DFT results

| crystal | system | functional | remark | result |
|---|---|---|---|---|
| β-Ga2O3(-201) capped with amorphous Al2O3 | Al atom (bonded to 3 O at 1.79 to 1.93 Å; 1.7 Å from the defect's centre; 2.5 Å into the amorphous Al2O3 from the interface) at an O vacancy (charge 0; 1.9 Å into the amorphous Al2O3 from the interface) in a stack | PBEsol ΔSCF on HSE06 geometries | atoms' shifts narrowly missed their lab check; one small model of the interface; the glass has partly ordered; the frozen core made Al's shifts 12% off in test molecules | Al 2p core-level shift relative to the same atom in the defect-free structure -0.71 eV; Al 2p chemical shift due to initial-state effects, relative to the same atom in the defect-free system 0.05 eV; final-state term of ΔE_B(Al 2p) relative to the same atom in the defect-free model -0.76 eV |
| reaction Ir(C2H4)2(Cp)* → Ir(C2H4)2* + (Cp)* on Ir(111) precovered with 1.2 (Cp) per nm² | slab cell with a surface area of 1.61 nm² | optB88-vdW//rev-vdW-DF2 | the same calculation in rev-vdW-DF2 missed its lab check on clean surfaces' barriers; DFT didn't follow the whole path | activation energy (E_a) relative to the adsorbed reactant state 1.08 eV |
| water molecule added to amorphous indium–gallium oxide (In:Ga = 2:1), either intact or as two hydroxyl groups | at a site beside a void where it rests at charge 0 as two hydroxyls, with O bonded to Ga at 2.05 Å, In at 2.15 Å, In at 2.35 Å, and O bonded to Ga at 2.10 Å, In at 2.13 Å, In at 2.23 Å | HSE06 | a learned potential made the glass; not checked against measurements, and a related check on crystals missed; one site in one model | energy change on splitting the molecule into two hydroxyl groups -0.96 eV |
| α-cristobalite SiO2(101) surface with 4.9 single silanol groups per nm² | band of the antisymmetric N-C stretch of CH2 bonded to C and N (mixed with the skeletal bend at CH2 bonded to two C; one mode per cell) at the reacting site after the step O-H* + SiMe3(NC4H8) → O-SiMe2(NC4H8)* + CH4, 1.6 nm² per periodic cell | PBEsol | not checked against measurements; the product may have lower forms; rough, from few k-points | infrared band strength per cell, summed over the two in-plane axes 70 km/mol |